B19 WIr (Pmma), -2.25% biaxial strain in the (010) plane; SevenNet-0 (machine-learned potential); E(ε) − E(0): 18.20 meV per atom; mean in-plane stress (negative in compression): -7.541 GPa
Cd2 Hg1 Mg1 Se1 Te3 (Cm); HSE06; minimum first-shell coordination distance d_min of Te: 2.771 Å; longest Te–neighbour distance in the first coordination sphere: 2.856 Å
C1 N2 Si1 Ta4 (Pmm2); optB88-vdW; formation energy: -0.50 eV atom⁻¹
Ag3 Au1 Se1 Te1 (R3), +1.6% isotropic strain within the (0001) plane; r2SCAN; E(ε) − E(0): 2.886 meV per atom; mean in-plane stress (negative in compression): 1.186 GPa
Ag1 Ga1 P2 S2 Se4 (C2); HSE06+D3(BJ); me*: 0.25 m_e
As4 Hf3 (I-43d); PBEsol; Poisson's ratio (Hill): 0.266; longitudinal acoustic velocity (polycrystalline average): 4.586 km s⁻¹; speed of sound (shear waves, polycrystal): 2.588 km s⁻¹; Debye temperature (elastic): 324.1 K
N3 Sc4 (I4/mmm); HSE06; calculated VBM–CBM gap: 0.00 eV
Ag1 Mg2 Pt1 Sb2 (P-4m2); r2SCAN-L; mean density of states in a window of roughly ±0.4 eV centred on EF: 0.261 states/eV per atom; MgPtSb–MgAgSb mixing energy (F-43m endmembers as reference): -7.831 meV per atom
Sr2Sc2Si2PN5 (P1); r2SCAN+SOC; calculated VBM–CBM gap: 2.65 eV
Al1 Ga1 Ge2 Nb8 (P422); HSE06; calculated VBM–CBM gap: 0.00 eV
TiSiO4 (I41/amd); HSE06; calculated VBM–CBM gap: 4.36 eV
Cd1 Pb2 Se4 Sn1 (R3m), -0.8% [0001] uniaxial strain; HSE06 (remark: without LO-TO splitting); highest phonon wavenumber at q = 0 (without LO–TO splitting): 161 1/cm
Ac1 In1 Se2 (R-3m); r2SCAN; density ρ: 6.058 g/cm^3; avg. NN distance rNN: 3.189 Å; cell parameter a: 4.551 Å; c-axis lattice parameter: 22.91 Å; In-site bond length averaged over the 6 nearest neighbours: 3.380 Å
CsSnH (Ama2), +2.25% shear strain between [010] and [100]; DD-r2SCANH; calculated smallest valence-to-conduction band gap at the same k-point: 1.476 eV
Al1 Au1 Se2 (I-42d); PBEsol (remark: doubtful: the gap is so narrow that the bands may be crossed or inverted); calculated smallest valence-to-conduction band gap at the same k-point: 0.042 eV
As2ZrO5 (Cmc21); HSE06; calculated VBM–CBM gap: 3.87 eV